Simulation summary

formula  system  method  remark  isotropic hfcc a(³¹P) [MHz]  ³¹P anisotropic hyperfine coupling constant b (A∥ = a + 2b) [MHz]
zinc-blende GaP  P-site vacancy, charge +2, spin 1/2, about C3v symmetry, nucleus: P with 4 Ga at 2.31 to 2.39 Å, 2.31 Å from the atom with the most spin, mean of 3 alike  DD-PBE0 on HSE06 geometries  this charge is never the stable one; the isotropic part lacks core polarization  0.87  5.20